Crystal & Space group & Method & Result \\
\hline
Li$_7$Mg$_2$F$_{11}$ & P1 & r²SCAN & calculated minimum direct band gap 9.06 eV \\
MnGa2Sb2 & Ibam & r2SCAN+rVV10 & maximum on-site magnetic moment 3.31 μB; magnetisation μ$_{0M}$ 0.33 T; unsigned degree of spin polarisation at E$_F$ 50 %; energy change from FM to the most stable non-FM ordering 33 meV per magnetic atom \\